Simulation summary

compound; system; method; average length of the S–Cu bonds anchoring the molecules to the surface [angstrom]; mean Q_Bader of a molecule's largest adsorbed fragment [e]; dipole moment change per cell with respect to the uninhibited surface (positive end outward = positive) [e Å]
Cu(110) (clean surface); inhibitor layer of butanethiol (bound by BuSH → C4H9S* + ½ H2), 1.08 nm² slab cell, inhibitor loading 0.9 molecules/nm²; r2SCAN+rVV10; 2.23; -0.38; 0.24